DFT results

- C12H24CdN10O10 (P-1, no. 2): r²SCAN+rVV10 CBM effective mass 17.00 mₑ
- potassium promethium erbium telluride (K2PmErTe4) (P2/m, no. 10): r²SCAN+rVV10 occupation n_5p per Te atom 4.8, occupied Te 5p band center relative to the valence band maximum -1.70 eV